When the (100) In3NAs2 surface in I-4m2 (t_film = 4.1 Å) is calculated with DFT (PBE), the E_vac − E_VBM is 4.55 eV.
When neutral Va_{Si} (site 6 of 9) in GeSi9 in R3m (40-atom supercell, Si-rich conditions) is calculated with DFT (PBE) (remark: doubtful: it includes the strain energy of another functional's geometry), the energy of formation is 3.12 eV.
When Pb substituting for Ti in rock-salt TiN in Fm-3m (1 in 16) is calculated with vdW-DF-cx, the average DOS within approximately ±0.4 eV of the Fermi level is 0.385 states/eV per atom.
We ran DFT (PBEsol) on the (10-11) MgAl2 surface in P-3m1 (t_film = 5.1 Å) and found that its surface energy is 0.79 J/m2.
We ran PBE+D3(BJ) on a sheet of W2Se3Te in P21/m (1 layer) (remark: doubtful) and found that its E_vac − E_VBM is 5.14 eV.
We ran AM05 on Zr_{Hf} (site 1 of 3) in Hf3TiC2N2 in R3m (with 8.33% zirconium) and found that its average DOS within approximately ±0.4 eV of the Fermi level is 0.260 states/eV per atom.
We ran DFT (PBEsol) on the (110) Heusler MnCo2Si surface (t_film = 3.9 Å) and found that its average nearest-neighbor distance ⟨dNN⟩ is 2.353 angstrom, its separation of the film's two opposite outermost atomic planes is 2.304 angstrom and its min. internuclear distance is 2.339 angstrom.
When a (100)-cut slab of KAlF4 (film thickness ~7 Å, plane indexed on the ordered lattice, Br replacing the outermost F atoms) is calculated with DFT (PBE), the calculated min. direct gap is 4.431 eV.
We ran DFT (r2SCAN) on the (010) β-AuSe surface in C2/m (t_film = 3.8 Å) and found that its calculated VBM–CBM gap is 0.00 eV. In the lab, bulk AuSe (α, C2/m) shows a band gap of 0.6 eV (bulk).
We ran revPBE+D3(BJ) on the (11-20) Ca3SSe2 surface in P-6m2 (t_film = 8.2 Å) and found that its electron affinity χ is 2.32 eV.
We ran optB88-vdW on an atomically thin sheet of W2MoS6 in Cm (layer count 2) and found that its calculated VBM–CBM gap is 1.30 eV.
We ran HSE06+D3(BJ) on the (10-11) ilmenite-type NaNbO3 surface in R-3 (t_film = 8.9 Å) and found that its electron affinity χ is 2.20 eV.
We ran DFT (PBEsol) on F_{O} (site 3 of 6) in CuZnO2 in P3m1 (on 1 of 18 sublattice sites) and found that its average DOS within approximately ±0.4 eV of the Fermi level is 0.660 states/eV per atom.
We ran TPSS on neutral H_{i} in WIrO4 in Cmmm (cell size N_atoms = 24) and found that its average DOS within approximately ±0.4 eV of the Fermi level is 0.264 states/eV per atom.
When NbWSi4 in Cmmm is calculated with DFT (PBEsol), the average DOS within approximately ±0.4 eV of the Fermi level is 0.266 states/eV per atom.
We ran WC on CdInGaSe4 in P222 and found that its calculated VBM–CBM gap is 0.82 eV.